diamond cubic Si (Fd-3m), Pt on Si's site next to Te on Si's site, net spin 0 μB at charge +2 and 1 μB at charge +1
functional: hybrid DFT (HSE06)
remark: such values missed their lab check
emission bandwidth at 0 K for electron capture by a center of charge +2: 0.11 eV